formula & space group & system & method & remark & result & measured \\
\hline
Zn$_2$SSe & P3m1 & (0001) in-plane biaxial strain of -2.4% & Stillinger-Weber (force field) & - & atomic volume 20.8 Å³ per atom & - \\
gamma′-AlCu$_3$ & - & (001) in-plane biaxial strain of -3% & r²SCAN & doubtful & strain energy 18.31 meV atom⁻¹ & - \\
ScLiS$_2$ & P3m1 & (0001) in-plane biaxial strain of +1% & PBE+D3(BJ) & - & strain energy 0.910 meV atom⁻¹; mean in-plane normal stress in the tension-positive convention 0.786 GPa & - \\
VW7N8 & P3m1 & - & AM05 & - & D(E) averaged from about 0.4 eV below to about 0.4 eV above E$_F$ 0.421 states/eV per atom & - \\
NbOCl$_3$ & P4$_2$/mnm & (001) in-plane biaxial strain of -2.4% & PET-OMAD-S+D3(BJ) (machine-learned potential) & - & strain energy 2.743 meV atom⁻¹; mean in-plane normal stress in the tension-positive convention -1.001 GPa & - \\
spinel Sn$_3$N$_4$ & - & - & GGA-PBEsol & - & polycrystalline transverse sound velocity 3.645 km/s; Debye temperature from elastic wave velocities 510.6 K & - \\
TiZrSi$_2$ & Pmn2$_1$ & - & GGA-PBEsol & - & D(E) averaged from about 0.2 eV below to about 0.2 eV above E$_F$ 0.310 states/eV per atom & - \\
PdCo$_6$ & C2/m & (001) in-plane biaxial strain of +1.2% & PET-OMat-S (machine-learned potential) & - & atomic volume 11.7 Å³ per atom & - \\
Zn$_3$CdS$_4$ & P3m1 & - & PET-OMAD-S (machine-learned potential) & - & shear modulus (VRH average) 27.39 GPa; E$_{Hill}$ 72.70 GPa; C$_{11}$ 105.4 GPa; C$_{12}$ 52.77 GPa; C$_{13}$ 45.06 GPa; C$_{33}$ 136.6 GPa & - \\
Nb$_2$O$_5$ & Pmm2 & - & PBE0@PBE & - & computed band gap 4.00 eV & Nb2O5 (U3O8 type): band gap = 3.3 eV \\
SnGe2SiO8 & Pm & -1.5% uniaxial strain along [010] & MACE-MPA-0 (machine-learned potential) & - & atomic volume 9.9 Å³ per atom & - \\
ZrSi$_3$O$_8$ & C2 & - & CHGNet 0.3.0+D3(BJ) (machine-learned potential) & - & atomic volume 16.7 Å³ per atom & - \\
Nb$_2$CSi & R$\bar{3}$m & - & r²SCAN & - & atomic volume 14.2 Å³ per atom & - \\
Cu$_3$S$_2$Se & P3m1 & - & PET-MAD-S 1.6 (machine-learned potential) & - & atomic volume 18.1 Å³ per atom & - \\
AlGaCo$_2$ & P4/mmm & (110) in-plane biaxial strain of +2% & GGA-PBE & - & strain perpendicular to the (110) plane -1.372 % & - \\
PtCoOSe & R3m & - & PET-MAD-S 1.6 (machine-learned potential) & - & softest optical mode frequency at q = 0 (negative if unstable) 105.1 cm-1 & - \\